{"formula": "thiourea (CH4N2S) phase VI", "sg": "Pnma", "xc": "rVV10", "directionally averaged hole effective mass (harmonic mean) [m_0]": 2.185}
{"formula": "Ni1 Zn7", "sg": "Fm3̄m", "case": "(111) in-plane biaxial strain of -2.4%", "xc": "DFT (PBEsol)", "V/N [Å3/atom]": 12.8}
{"formula": "Ba2 Pb4 Pd1 Pt1", "sg": "Amm2", "xc": "MACE-MPA-0 (machine-learned potential)", "enthalpy of formation [eV/atom]": -0.52}
{"formula": "Al3 Cu1 Li1 Ni1 Y3", "sg": "P6̄2c", "xc": "HSE06 hybrid DFT", "calculated bandgap energy [eV]": 0.00}